Computed values

Crystal & Space group & System & expt. & Theory & Remark & Work function [eV] \\
\hline
Sc2BiO2(101) slab & No. 139 & 10.5-Å-thick slab & - & WC & - & 2.45 \\
PoSe3(001) slab & No. 229 & 8.8-Å-thick slab & - & SCAN+rVV10 & - & 4.53 \\
La2GaTe(11-20) slab & No. 166 & 4.3-Å-thick slab & - & DFT (PBEsol) & - & 2.97 \\
Hf2PdP2(11-20) slab & No. 194 & 7.8-Å-thick slab & - & TASK & - & 3.91 \\
TaOsSb & - & (110)-cut slab, thickness ≈ 13 Å, indices referred to the ordered cell, Bi substituted for the outermost Sb & - & r2SCAN meta-GGA & - & 4.17 \\
TaMo & C2/m & (100) surface, 11.9 Å film & - & MS0 & - & 3.90 \\
Fe & R-3m & (0001) surface, 7.7 Å film & Fe (α): work function 4.5 eV (polycrystal, from Richardson plot, thermionic emission) & AM05 & - & 5.10 \\
Ta2Co3Au2(0001) slab & No. 166 & 19.9-Å-thick slab & - & DFT-LDA & - & 5.37 \\
Ag2Cu2In(11-20) slab & No. 166 & 10.1-Å-thick slab & - & HSE06 hybrid DFT & - & 4.05 \\
HgP2(11-20) slab & No. 8 & 8.3-Å-thick slab & - & r2SCAN meta-GGA & doubtful & 4.79 \\
SrAgAl2Si & Imm2 & (100) surface, 6.3 Å film & - & HISS+SOC & - & 3.82 \\
CoPd & - & (10-10)-cut slab, ~9 Å thick ({211} of the parent cubic lattice), outermost Pd replaced by Cu & - & DFT (PBEsol) & - & 4.78 \\
LuHCl & - & neutral vacancy on the H sublattice (V_H) in a sheet, 24 atoms/cell & - & vdW-DF2 & doubtful & 4.05 \\
PtCu2(11-20) slab & No. 164 & 8.0-Å-thick slab & - & r2SCAN meta-GGA & - & 4.73 \\
Ca2Rh6B & Fm-3m & (111) surface, 18.7 Å film & - & BEEF-vdW & - & 4.15 \\
Mn3Ga2Al2(100) slab & No. 12 & 4.0-Å-thick slab & - & N12 & - & 4.10 \\
Nb8Fe & Fmmm & (001) surface, 13.6 Å film & - & r2SCAN meta-GGA & - & 4.64 \\
Ba2Ca2SbBiS(100) slab & No. 107 & 7.8-Å-thick slab & - & r2SCAN meta-GGA & - & 2.81 \\
Bi2InSbTe6(010) slab & No. 44 & 9.5-Å-thick slab & - & BEEF-vdW & doubtful: the cells may differ in a second way, such as a distortion that only some of them made, so their differences needn't come from the stated change & 4.41 \\
Nb4B2SnGe(11-20) slab & No. 187 & 6.5-Å-thick slab & - & r2SCAN+SOC & - & 4.04 \\
Mg5Zn(10-10) slab & No. 155 & 4.6-Å-thick slab & - & HSE06 hybrid DFT & - & 3.52 \\
BaCoNiP2 & - & (100) film, about 8 Å thick, with Sr for the outermost Ba & - & DFT (PBEsol) & - & 3.95 \\
Ti2NbSb & - & (110)-cut slab, around 10 Å in thickness, indices relative to the ordered structure's axes & - & HSE06 hybrid DFT & - & 4.29 \\
Zr2Al3 & - & (110) film, about 9 Å thick ({210} on the underlying cubic axes) & - & r2SCAN meta-GGA & - & 3.64 \\
BaNi3(11-20) slab & No. 166 & 12.2-Å-thick slab & - & DFT (PBEsol) & - & 3.18 \\
Sr3Pd2As3(001) slab & No. 63 & 7.9-Å-thick slab & - & r2SCAN meta-GGA & - & 4.12 \\
Fe3Al5 & P4/mmm & (110) surface, 10.4 Å film & - & r2SCAN+rVV10 & doubtful & 4.58 \\
Tl2CrF6(10-11) slab & No. 164 & 10.4-Å-thick slab & - & DFT (PBEsol) & - & 6.41 \\
β-Nb2C & P-31m & (10-10) surface, 10.9 Å film & - & rev-vdW-DF2 & - & 3.93 \\
HfZrAsP(11-20) slab & No. 187 & 5.5-Å-thick slab & - & HSE06 hybrid DFT & - & 3.98 \\
L12 TiIr3 & Pm-3m & (311) surface, 4.6 Å film & - & DFT (PBEsol) & - & 4.63 \\
Ra2AuO3(001) slab & No. 71 & 13.4-Å-thick slab & - & DFT (PBEsol) & - & 1.49 \\